DFT results

RhIr₂Te₃Cl₃ (C2/m, no. 12) | r²SCAN+D4 | computed E_gap 1.0 eV